crystal, symmetry, case, theory, N(E_F) per atom of the conductor [states/(eV atom)]
CoAl (cobalt monoaluminide), Pm-3m, "freestanding 1.2 nm (110) film, 6-atomic-layer slab, ordered H adsorption on the top side at a coverage of 8.9 × 10¹⁴ atoms/cm²", RPBE on rescaled PBEsol geometries, 0.443